Formula; Case; Theory; Remark; Result
Si0.5Ge0.5(100) with each Si–Ge dimer capped by OH at Si and H at Ge, alternating sides along the row; etch step (*Ge)(*GeH)(*Si)Si(OH) + HF(g) + H2O(g) → (*Ge)(*GeH)SiF(OH) + *SiH + H2O(g) (HF breaking the Si-Si back bond, with H2O as the proton's relay), at the Si that starts bonded to O at 1.66, Si at 2.36, Ge at 2.40 and Ge at 2.47 Å, whose 2.36 Å bond breaks, 1.22 nm² cell; rev-vdW-DF2//r2SCAN+rVV10; "not checked against measurements; one random arrangement of the alloy; other bonds change too"; "reaction energy ΔE_r (free reactants → free products) -0.91 eV; energy change on forming the adsorbed products from the separated reactants -1.37 eV; desorption energy of the gas-phase product 0.46 eV"
CH3CH2CHC(ads) → CH3CHCHC(ads) + H(ads) on the Rh(211) surface; -; rev-vdW-DF2; not checked against measurements; Δ_rE for separately adsorbed species -0.46 eV
HCHO* decomposition to HCO* + H* on the Si termination of C49-TiSi2(021) in the a < c < b cell setting; -; optB88-vdW//rev-vdW-DF2; "not checked against measurements; the surface itself rearranges"; Δ_rE for separately adsorbed species 0.48 eV
the reaction CHCHCCH* + O* → CHCCHC* + OH* on Ru(10-15); -; RPBE//rev-vdW-DF2; not checked against measurements; Δ_rE for separately adsorbed species 0.13 eV